Compound  Case  Theory  Quadrupole coupling eQVzz/h of ¹¹B [MHz]  Field-gradient asymmetry η  Net spin on the atom (in its Voronoi cell) [electrons]  Net p spin on the atom (in its PAW sphere) [electrons]
hexagonal BN  $\mathrm{C_{N}}$ center, at the measured lattice, charge 0, spin 1/2, about D3h symmetry, nucleus: B with 3 N at 1.44 to 1.45 Å, 3.85 Å from the atom with the most spin, mean of 6 alike  HSE06  3.75  0.02  0.000  -0.001